Compound; Symmetry; System; Method; Calculated energy band gap [eV]; expt.
NaErSe2; R-3m; -; PBEsol+SOC; 0.00; -
orthorhombic Ti2WSi6; C222; -; rSCAN; 0.00; -
TiNb2C2; Immm; -; MS1; 0.00; -
rhombohedral GePTe3; R-3; (0001) in-plane biaxial strain of -3%; rVV10; 0.00; -
rhombohedral SrCdO2; R-3m; lattice parameters set to SrCaO2 values; DFT (r2SCAN); 2.13; -
orthorhombic Ta2NbB4; Immm; lattice parameters set to Ta2VB4 values; HISS; 0.00; -
orthorhombic Nb2TaC3; Immm; -; DFT (r2SCAN); 0.00; -
triclinic Hf2S4Br3Cl; P1; -; DFT (r2SCAN); 1.93; -
trigonal HfSnSe4; P-3m1; (1,1) superlattice; HSE12; 1.37; -
3C-AlN; -; applied [110]–[001] shear of +2.25%; evGW@r2SCAN; 5.48; unstrained AlN (zincblende, F-43m): band gap = 5.34 eV
tetragonal Li2LaGaO4; I-42m; lattice parameters set to Li2LaAlO4 values; HSEsol; 6.13; -
orthorhombic IrCuGaAl; Cmme; -; optB88-vdW; 0.00; -